DFT results

## La2Rh4NiPdB2 (I4/mmm), +3% uniaxial strain along [001]
r2SCAN results
average strain perpendicular to the loading direction: -0.741 %

## rutile SnO2 (P42/mnm), -3% uniaxial strain along [110]
r2SCAN results
average strain perpendicular to the loading direction: 0.464 %